{"compound": "zincblende aluminum arsenide", "space_group": "F4̄3m", "system": "ε_biax = +1.5% in the (001) plane, all other strains zero", "method": "HSE06 hybrid DFT", "theoretical band-gap energy [eV]": 2.07, "measured": "unstrained AlAs (zincblende, F-43m): band gap 2.15 eV (300 K, indirect)"}
{"compound": "Bi2Cl2I3Br", "space_group": "P1", "method": "PBE0-1/3", "theoretical band-gap energy [eV]": 4.24}